Calculated properties

| compound | space group | theory | transverse acoustic velocity v_T in polycrystalline form [km s⁻¹] | θ_D from elastic constants [K] |
|---|---|---|---|---|
| hafnium zirconium arsenide HfZr5As8 | I-4, No. 82 | PET-OMAD-S (machine-learned potential) | 2.806 | 349.9 |